{"formula": "tetragonal ScZrS", "sg": "P4/nmm, No. 129", "xc": "r2SCAN", "density of states within about 0.4 eV of the Fermi level [states/eV per atom]": 0.764}